DFT results

When rhombohedral PoTe$_3$O$_{12}$ [R-3, #148] is calculated with r²SCAN, the shear modulus is 99 GPa and the Young's modulus is 222 GPa.
When orthorhombic OF$_6$C [Imm2, #44] is calculated with HSE06+D3, the formation energy is -1.23 eV per atom.
We ran r²SCAN on cubic V$_2$NbO$_7$ [Pa-3, #205] and found that its formation energy is -2.66 eV per atom.
We ran r2SCAN0 on PrLuTeO6 [I4] (remark: 4f levels left out) and found that its calculated band gap is 6.40 eV.
When Ti2Mo2C3 [C2/m] is calculated with r²SCAN, the formation energy is -0.62 eV per atom.
When TiGeVO6 [P42nm] is calculated with Meep, on r2SCAN+U with the gap of HSE06, the wire-grid extinction ratio at 193 nm is 48.5 dB and the wire-grid transmittance at 193 nm is 28 %.
We ran Boltzmann equation in r2SCAN, with In's mass set to 69.7 on InGa3N4 [P-43m] (temperature: 300, mass of: In, mass: 69.7) and found that its mean lattice thermal conductivity at 300 K by the Boltzmann equation in r2SCAN, with one element's mass changed is 120.04 W/(m K), its lattice thermal conductivity in its best direction at 300 K by the Boltzmann equation in r2SCAN, with one element's mass changed is 120.04 W/(m K), its lattice thermal conductivity in its worst direction at 300 K by the Boltzmann equation in r2SCAN, with one element's mass changed is 120.04 W/(m K), its ratio of the best direction's lattice thermal conductivity to the worst's at 300 K by the Boltzmann equation in r2SCAN, with one element's mass changed is 1.00, its mean lattice thermal conductivity with one isotope of each element at 300 K by the Boltzmann equation in r2SCAN, with one element's mass changed is 138.48 W/(m K) and its mean width of the phonons, as a share of their frequency, at 300 K by the Boltzmann equation in r2SCAN, with one element's mass changed is 0.20 %.
We ran r²SCAN on the (131) surface of C49 ZrSi$_2$ and found that its surface energy is 1.61 J/m².
When cubic Al$_2$AuTa$_3$C [Fd-3m, #227] is calculated with r²SCAN, the density is 12.91 g/cm³, the energy above competing phases is -18 meV/atom, the cohesive energy is 6.57 eV/atom and the states at Fermi level is 0.32 per eV per atom.
We ran Meep, on r2SCAN with the gap of HSE06 on Ti3TaFe2NiIrAs4 [P2] and found that its wire-grid extinction ratio at 365 nm is 49.4 dB and its wire-grid transmittance at 365 nm is 59 %.
We ran r²SCAN on the (100) surface of tetragonal Be$_2$TeSe [P-4m2, #115] and found that its surface energy is 0.45 J/m².
When KNa3C18F2 [P6/mmm] is calculated with r²SCAN, the density is 2.25 g/cm³, the energy above competing phases is 82 meV/atom, the cohesive energy is 6.38 eV/atom and the states at Fermi level is 0.23 per eV per atom.